Computed values

At the r2SCAN meta-GGA level, Sn6Cd2TeSe7 [I4/mmm] shows a DOS within ~0.4 eV of E_F of 0.144 states/eV per atom. At the r²SCAN+rVV10 level, carbon dioxide [P4₂/mnm] (at 6 GPa) shows a lowest ω_opt(Γ) (< 0 if imaginary) of 162.7 cm^-1. At the SCAN+rVV10 level, Al8Pb [I4/mmm] shows a DOS within ~0.2 eV of E_F of 0.393 states/eV per atom. At the PET-OMat-S (machine-learned potential) level, Y₂Pt₂In [Immm] shows a Hill shear modulus of 32.59 GPa, a Hill-averaged Young's modulus of 88.40 GPa, a Hill-averaged Poisson ratio of 0.356, a polycrystalline longitudinal elastic wave velocity v_l of 3.790 km/s, a transverse acoustic velocity v_T in polycrystalline form of 1.792 km/s and a Debye temperature from elastic constants of 213.1 K. According to r2SCAN meta-GGA, YPd₅Al₄ [P4/mmm] (keeping the ScPd₅Al₄ lattice) has a Hill shear modulus of 55.44 GPa, a Hill-averaged Young's modulus of 150.4 GPa, an elastic tensor component C11 of 202.5 GPa, an elastic tensor component C12 of 155.8 GPa, an elastic tensor component C13 of 152.8 GPa and an elastic tensor component C33 of 250.1 GPa. At the SevenNet-l3i5 (machine-learned potential) level, Fe2MnPd [Fm-3m] (at 15 GPa) shows a cell volume per atom of 11.8 Å3/atom. According to vdW-DF-cx, Bi₂OS₂ [P4/nmm] (at 2 GPa) has a harmonic average of the effective mass of holes over crystal directions of 0.191 m0. According to HSE06 hybrid DFT, ordered Mg₀.₂₅Hg₀.₇₅S [R3m] ((11-20)-plane biaxial strain: +4.5%, cell clamped out of plane) has a calculated electronic band gap of 0.69 eV. According to rVV10, NiPtO4 [P-3m1] (-3% uniaxial strain along [0001]) (remark: doubtful: the gap is so narrow that the bands may be inverted) has an average electron effective mass of 1.15 m0. According to DFT-LDA, Sn₂Te₃ [R-3m] (biaxially strained by +1.2% in the (0001) plane) (remark: doubtful) has an elastic strain energy of 1.131 meV atom⁻¹. At the r2SCAN meta-GGA level, TaNb3As4Se4 [C2] (at 2.5 GPa) shows a unit-cell parameter a of 6.224 Å, a b-axis lattice constant of 12.23 Å, a lattice parameter c of 6.223 Å, a ρ of 7.992 g/cm³, an average distance from each atom to its closest neighbor of 2.620 Å and a shortest center-to-vertex distance in the Nb coordination polyhedron of 2.665 Å. According to r2SCAN meta-GGA, Ir₃Cu₂ [R-3m] has a unit-cell parameter a of 2.690 Å, a lattice parameter c of 32.11 Å, a ρ of 17.42 g/cm³ and an average distance from each atom to its closest neighbor of 2.633 Å. According to HSE06 hybrid DFT, calcium orthostannate [Pbam] has a first-shell Sn bond distance (max.) of 2.140 Å. According to r2SCAN meta-GGA, ZrCrGe [I4/mmm] (remark: not the ground state; doubtful) has a DOS within ~0.2 eV of E_F of 0.547 states/eV per atom. At the r2SCAN meta-GGA level, Hf₃Sn [P6₃/mmc] shows a ρ of 12.70 g/cm³, an average distance from each atom to its closest neighbor of 3.111 Å, a unit-cell parameter a of 6.240 Å, a lattice parameter c of 5.074 Å and an avg. NN distance at the Hf site (12 neighbors) of 3.115 Å. According to PET-OMat-S (machine-learned potential), Hg₆S₅Se [P31m] has a cell volume per atom of 27.6 Å3/atom. According to MACE-MPA-0 (machine-learned potential), Ba2RuBiO6 [Fm-3m] (remark: not the ground state) has a Hill shear modulus of 47.66 GPa, a Hill-averaged Young's modulus of 126.7 GPa, an elastic tensor component C11 of 222.2 GPa, an elastic tensor component C12 of 74.88 GPa, an elastic tensor component C44 of 35.35 GPa and a Hill-averaged Poisson ratio of 0.330. At the r2SCAN meta-GGA level, cesium metaarsenite [P3₁21] shows an average electron effective mass of 0.86 m0. According to rSCAN, Sc₂Rh₄GaAl [P4/mmm] (remark: doubtful: it includes the strain energy of another functional's geometry) has a formation energy of -1.10 eV atom⁻¹. According to OFR2, ScCuO₃ [R-3c] (keeping the GdCuO₃ lattice) has a DOS within ~0.2 eV of E_F of 0.304 states/eV per atom. At the rev-vdW-DF2 level, WSSe [P3m1] (biaxially strained by +0.75% in the (0001) plane) shows a harmonic average of the effective mass of holes over crystal directions of 0.879 m0, an elastic strain energy of 1.613 meV atom⁻¹ and an average in-plane stress (σ_xx + σ_yy)/2 (tensile > 0) of 1.862 GPa. According to r2SCAN meta-GGA, MgZn₆S₇ [R3m] has a cell volume per atom of 20.0 Å3/atom. At the DFT (PBEsol) level, Cd₄MgBeSe₄Te₂ [Pmm2] (at 3 GPa) shows a cell volume per atom of 26.2 Å3/atom. At the SevenNet-l3i5 (machine-learned potential) level, manganese germanium nitride [R-3m] (remark: not the ground state) shows a B_0 of 110 GPa. According to DFT (PBEsol), CaPb₂Te₂Se [Immm] has a harmonic average of the effective mass of holes over crystal directions of 0.170 m0, a Hill shear modulus of 25.42 GPa, a Hill-averaged Young's modulus of 64.46 GPa, a Hill-averaged Poisson ratio of 0.268 and a polycrystalline longitudinal elastic wave velocity v_l of 3.385 km/s. According to PET-OMat-S (machine-learned potential), Hg₄SSeTe₂ [C2/m] has a formation energy of 0.02 eV atom⁻¹. According to DFT (PBEsol), neptunium disilicide [C2/c] (biaxially strained by +1.5% in the (001) plane) has a first-shell Np bond distance (max.) of 3.048 Å and a relative change in the (001) interplanar spacing of -1.153 %. At the PET-OMat-S (machine-learned potential) level, MnCd₂ [P4/mmm] (remark: not the ground state) shows a cell volume per atom of 22.4 Å3/atom. According to DFT-LDA, Li₃Dy [Fm-3m] has a net magnetization of 1.20 μ_B/atom. According to DFT (PBEsol), HfZrSbP [P-6m2] has a DOS within ~0.2 eV of E_F of 0.221 states/eV per atom, a Hill shear modulus of 73.87 GPa, a Hill-averaged Young's modulus of 185.9 GPa, an elastic tensor component C11 of 189.6 GPa, an elastic tensor component C12 of 83.31 GPa and an elastic tensor component C13 of 100.3 GPa. According to HISS, lithium tetraselenophosphate [Pmn2₁] ((010)-plane biaxial strain: -2.4%, cell clamped out of plane) (remark: doubtful) has a harmonic average of the effective mass of holes over crystal directions of 1.137 m0. According to r2SCAN meta-GGA, Hf₂P₃ [Cmcm] has a reflectance at 589 nm of 45.31 %, a real part of the complex refractive index at 589 nm of 3.050, an extinction coefficient k at 589 nm of 2.430, a real part of the complex refractive index at 193 nm of 1.912 and an extinction coefficient k at 193 nm of 2.362.